First-principles data

crystal & system & theory & Y-centred 5s character of the orbital holding the additional electron in the structurally relaxed anion [%] & Y-centred 4d character of the orbital holding the additional electron in the structurally relaxed anion [%] & weight of the relaxed anion's excess-electron orbital outside the span of the occupied free-atom shells [%] & RMS orbital radius of the additional electron in the relaxed negative ion [Å] \\
\hline
gaseous YCl2(OtBu) & name: (tert-butoxo)dichloroyttrium & ωB97M-V//ωB97X-D3(BJ) & 46 & 27 & 24 & 2.3 \\